Simulation summary

According to DD-PBE0 on HSE06 geometries, Tc on the Al site (TcAl) in wurtzite AlN (charge -2, spin 2, about Cs symmetry, nucleus: Al with 4 N at 1.81 to 1.90 Å, 3.24 Å from the atom with the most spin) (remark: the isotropic part lacks core polarization) has an a_iso(²⁷Al) of 4.75 MHz and a b(²⁷Al) = (A_∥ − A_iso)/2 of 0.54 MHz.
According to r²SCAN on HSE06 geometries, interstitial W in alpha-Al2O3 [R-3c] (charge +2, spin 1, about S6 symmetry, nucleus: Al with 6 O at 1.81 to 2.00 Å, 2.89 Å from the atom with the most spin, mean of 6 alike) (remark: the isotropic part lacks core polarization) has an a_iso(²⁷Al) of 5.05 MHz and a b(²⁷Al) = (A_∥ − A_iso)/2 of 0.66 MHz.